Simulation summary

Task: estimate the DFT (r2SCAN) result for Al8Fe4Lu [I4/mmm, no. 139].
Answer: modulus of rigidity (G) 91 GPa and elastic modulus 218 GPa

Q: What does r2SCAN+U give for GeMnO4Zn [Pnma, no. 62]?
A: The modulus of rigidity (G) is 48 GPa and the elastic modulus is 127 GPa.

Task: estimate the DFT (r2SCAN) result for AsPd2Te [P2_1/c, no. 14].
Answer: modulus of rigidity (G) 26 GPa and elastic modulus 72 GPa

Task: estimate the DFT (r2SCAN) result for K4O5Ru [C2, no. 5].
Answer: modulus of rigidity (G) 16 GPa and elastic modulus 41 GPa

Task: estimate the DFT-PBEsol result for Hf2SbSc [P4_2/mmc, no. 131].
Answer: modulus of rigidity (G) 38 GPa and elastic modulus 102 GPa

Q: What does DFT (r2SCAN) give for LiZr2Rh3 [P-3m1]?
A: The modulus of rigidity (G) is 43 GPa and the elastic modulus is 120 GPa.

Q: What does DFT (r2SCAN) give for Y11Ge10 [I4/mmm]?
A: The modulus of rigidity (G) is 47 GPa and the elastic modulus is 118 GPa.

Task: estimate the r2SCAN+D4 result for AsSe2 [C2, no. 5].
Answer: modulus of rigidity (G) 9 GPa and elastic modulus 22 GPa

Task: estimate the DFT (r2SCAN) result for CuLaNiSn2 [P4/nmm, no. 129].
Answer: modulus of rigidity (G) 36 GPa and elastic modulus 96 GPa

Task: estimate the DFT (r2SCAN) result for Ru4Sc3Ta [Im-3m, no. 229].
Answer: modulus of rigidity (G) 90 GPa and elastic modulus 233 GPa

Task: estimate the r2SCAN+rVV10 result for HgLa3O [Imma, no. 74].
Answer: modulus of rigidity (G) 29 GPa and elastic modulus 76 GPa

Task: estimate the DFT (r2SCAN) result for CoTe (cobalt(II) telluride) [P6_3/mmc, no. 194].
Answer: modulus of rigidity (G) 45 GPa and elastic modulus 114 GPa

Q: What does r2SCAN+U give for LiMnO4V [Cmcm, no. 63]?
A: The modulus of rigidity (G) is 48 GPa and the elastic modulus is 125 GPa.

Q: What does r2SCAN+rVV10 give for Cs2Se (cesium selenide) [Pnma, no. 62]?
A: The modulus of rigidity (G) is 6 GPa and the elastic modulus is 15 GPa.

Q: What does DFT (r2SCAN) give for MgZn2Te3 [Imm2]?
A: The modulus of rigidity (G) is 20 GPa and the elastic modulus is 52 GPa.

Task: estimate the r2SCAN+rVV10 result for Bi3InTe6 [R3m, no. 160].
Answer: modulus of rigidity (G) 10 GPa and elastic modulus 27 GPa